r2SCAN meta-GGA gives MgCdCu3Si [P63mc] an energy of mixing from Mg2Cu3Si and Cd2Cu3Si in the P63/mmc structure of -11.16 meV/atom.